DFT results

[PBEsol ΔSCF on r²SCAN+rVV10 geometries] bare Si0.5Ge0.5(100), with buckled dimers (p(2×2)), surface Si atom (bonded to H, 2 Si and Ge; 0.7 Å below the adsorbate-free surface's top heavy atom) beside intact adsorbed SiHMe3, coverage 0.82 per nm² (remark: its lab check passed, but had no case like this; one random arrangement of the alloy): core-level Si 2p3/2 binding energy (from the vacuum level of the adsorbate-free surface, calibrated to one measured line) = 104.73 eV, core-level Si 2p3/2 binding-energy shift (relative to the substrate's own line) = 0.44 eV
[HSE06 ΔSCF on r²SCAN+rVV10 geometries] adsorbate-free β-Si3N4(0001), surface Si atom (bonded to 3 N, and to C of the adsorbate; 0.3 Å below the adsorbate-free surface's top heavy atom) beside reacted hexafluoroacetylacetone (enol) (split into C5HF6O2 (on N and Si) and H (on N)), 0.67 nm⁻² coverage (remark: its lab check passed, but had no case like this; the surface is metastable, as it has a lower form; other products may be lower): core-level Si 2p3/2 binding energy (from the vacuum level of the adsorbate-free surface, calibrated to one measured line) = 107.19 eV, core-level Si 2p3/2 binding-energy shift (relative to the substrate's own line) = 0.38 eV
[HSE06 ΔSCF on r²SCAN+rVV10 geometries] α-cristobalite SiO2(101) with 4.9 Q³ silanols/nm², Si atom (in C6H18SbSi2Zn; bonded to 3 C and Sb; one of 2 alike) of the adsorbed product of the step O-ZnCl* + Sb(SiMe3)3 → O-Zn(Sb(SiMe3)2)* + SiMe3Cl (earlier: ZnCl2 binds at O-H and loses Cl as HCl), 0.61 nm⁻² coverage (remark: its lab check passed, but had no case like this; the product may have lower forms; less sure, as electrons probably drifted into a level that the hole pulls down): core-level Si 2p3/2 binding energy (from the vacuum level of the adsorbate-free surface, calibrated to one measured line) = 105.46 eV, core-level Si 2p3/2 binding-energy shift (relative to the substrate's own line) = -3.23 eV
[r²SCAN ΔSCF on r²SCAN+rVV10 geometries] bare Si(100), with buckled dimers (p(2×2)), surface Si atom (bonded to 3 Si, and to N of the adsorbate; 0.3 Å below the adsorbate-free surface's top heavy atom) beside intact adsorbed SiH2(NHtBu)2, coverage 0.42 per nm² (remark: its lab check passed, but had no case like this; at best metastable, as a reacted form is lower): core-level Si 2p3/2 binding energy (from the vacuum level of the adsorbate-free surface, calibrated to one measured line) = 105.00 eV, core-level Si 2p3/2 binding-energy shift (relative to the substrate's own line) = 0.75 eV, initial-state part of the Si 2p3/2 shift (relative to the substrate's own line) = 0.66 eV, final-state (screening) part of the Si 2p3/2 shift (relative to the substrate's own line) = 0.09 eV